Calculated properties

When Sn2Bi2Te3Se3 [P-1] ((2,2) superlattice) is calculated with r²SCAN+rVV10, the mean nearest-neighbour (NN) distance of selenium for a coordination number of 6 is 3.237 Å.